First-principles data

Crystal; Symmetry; Method; Remark; Enthalpy of mixing ΔH_mix from the P4/nmm end members WO3 and MoO3 [meV per atom]
WMoO6; P4mm; HSE06; doubtful: it includes the strain energy of another functional's geometry; 4.003